DFT results

Sb₂Se₂Te (space group R3̄m), As at the Sb position, 1 in 14 by HSE06 hybrid DFT (remark: doubtful: it includes the strain energy of another functional's geometry) => ΔE_sub 0.35 eV
ordered Cd₀.₈Zn₀.₂Te (space group Cm) by PET-MAD-S 1.6 (machine-learned potential) => frequency of the lowest Γ-point optical mode (negative values denote imaginary frequencies) 30.44 cm-1
AuZnGe (space group F4̄3m), (110) facet, 10.7 Å film by optB88-vdW => work function Φ 4.61 eV
monoclinic LaTaO4 (space group P21/c) by HSE06 hybrid DFT => calculated widest gap in the density of states around EF 4.999 eV, calculated E_LUMO − E_HOMO 4.999 eV
Zr₂ZnIn (space group P4/mmm), neutral In antisite on the Zn site, 32-atom cell by SG4 => electronic density of states near the Fermi level (within about 0.4 eV) 0.803 states/eV per atom
Y₄ScSe₄ (space group I4/m), Lu at the Y position, 1 in 16 by PET-MAD-S 1.6 (machine-learned potential) => ΔE_sub 0.30 eV
Sr₅CaO₆ (space group C2/m) by rigid-ion Morse (force field) => cell volume per atom 16.4 Å3/atom
Zr₃RhN, (110) thin film, about 9 Å thick (on the ordered crystal's own axes), with Sn for the outermost Zr by r2SCAN meta-GGA => electronic density of states near the Fermi level (within about 0.2 eV) 0.617 states/eV per atom
Hf₂TiSnS₈ (space group P3m1), neutral S vacancy (site 4 of 8), 36-atom cell by r2SCAN+rVV10 (remark: doubtful) => calculated widest gap in the density of states around EF 0.866 eV
In₂GeSTe₂ (space group I4mm), (110) facet, 8.9 Å film by SG4 (remark: doubtful: the cell's symmetry or starting geometry may have kept it from a lower structure) => electronic density of states near the Fermi level (within about 0.2 eV) 0.373 states/eV per atom
Pt₂CuAl (space group I4/mmm), neutral Cu vacancy, 32-atom cell by HSE06 hybrid DFT => electronic density of states near the Fermi level (within about 0.4 eV) 0.220 states/eV per atom
Hf₂TiPd₄As₄ (space group P1), Zr at the Hf position (15-fold site), 1 in 6 by optB88-vdW (remark: doubtful: it includes the strain energy of another functional's geometry) => ΔE_sub -0.19 eV
Hf2Ti3N4 (space group P-3m1), P substituting for N (site 2 of 2), 1 in 16 by HSE06 hybrid DFT => electronic density of states near the Fermi level (within about 0.4 eV) 0.288 states/eV per atom
NdTe₃ (space group Cmcm) by rVV10 => max. atomic spin moment ms 3.145 Bohr magnetons
AuPd₂InSn₂ (space group P3̄m1), (112̄0) facet, 4.6 Å film by HSE06 hybrid DFT (remark: doubtful: it includes the strain energy of another functional's geometry) => surface formation energy 0.70 J/m²
Sr4PSe2 (space group P21/m), Sb substituting for P, 1 in 4 by SOGGA => electronic density of states near the Fermi level (within about 0.4 eV) 0.452 states/eV per atom